Calculated properties

CaLaAgFeO6 [P1]; r2SCAN+U; shear modulus: 46.6 GPa; E: 124 GPa; ν: 0.33; mass per unit volume: 5.85 g/cc; inverse volume compressibility: 116 GPa; A^U: 0.94
intermetallic NbAg2Zn3 [P4/mmm]; DFT-r2SCAN; shear modulus: 42.5 GPa; E: 114 GPa; ν: 0.34; mass per unit volume: 8.91 g/cc; inverse volume compressibility: 119 GPa; A^U: 2.1
lanthanum nitride (La2N) [R-3m]; r2SCAN+rVV10; shear modulus: 16.8 GPa; E: 45.2 GPa; ν: 0.34; mass per unit volume: 6.19 g/cc; inverse volume compressibility: 47.7 GPa; A^U: 6.6
Ba2Y3Te6 [C2/m]; r2SCAN+rVV10; shear modulus: 21.8 GPa; E: 54.9 GPa; ν: 0.26; mass per unit volume: 5.32 g/cc; inverse volume compressibility: 37.9 GPa; A^U: 1.4